ordered Ge₀.₂₅Si₀.₇₅ in #115, niobium on the germanium site (NbGe), alloy with ordered site occupancies | r²SCAN with HSE06 band edges (remark: less sure for a partly filled d or f shell; a charge may not be stable; this method missed its lab check) | (+1/0) thermodynamic transition level above the valence band edge: 0.32 eV | (+1/0) thermodynamic transition level below the conduction band edge: 0.61 eV | (0/-1) thermodynamic transition level above the valence band edge: 0.52 eV | (0/-1) thermodynamic transition level below the conduction band edge: 0.40 eV